At the r2SCAN level, defect chalcopyrite HgGa2S4 (I-4) shows an elastic constant C16 of 1.5 GPa.